Computed values

GaAs:Zn (F-43m, N_Zn = 8.1×10²⁰ cm⁻³, 3.7% of Ga sites), periodic array of neutral dopants, at the undoped r2SCAN lattice, no spin-orbit coupling
functional: HSE06 on r2SCAN geometries
remark: this method missed its lab check
optical band gap widening of the undoped host with the same number of holes in the rigid-band model: 0.480 eV
Drude effective mass for an equal density of holes in the rigid bands of the undoped host: 0.408 m_e
bare plasma frequency ω_p of the pristine host under rigid-band p-type doping to the same carrier density: 1.66 eV

Si2=N• dangling bond near the Si3N4/polar Al0.25Ga0.75N interfaces, 2.7 Å into the amorphous Si3N4 from interface 1, the metal face, (0001), of Al0.25Ga0.75N against Si3N4, total charge 0, reaction: N• + H2 → N-H + H
functional: r2SCAN
remark: one path at one site in one model; the released atom ends up bonded, not free; not checked against measurements
ΔE‡ (forward): 0.19 eV
activation energy of the reverse reaction: 1.68 eV
total-energy change from initial to final state: -1.50 eV